Calculated properties

Within r2SCAN meta-GGA, OsSbTe [P21/c] is found to have a conduction-band Fröhlich electron–phonon coupling constant of 0.497, an electron-polaron binding energy E_b of 13 meV, a m*_pol (electron) of 1.3 m₀, a Frohlich coupling strength for holes of 0.636, a hole-polaron binding energy E_b of 17 meV and a hole effective mass including the polaron correction of 1.8 m₀.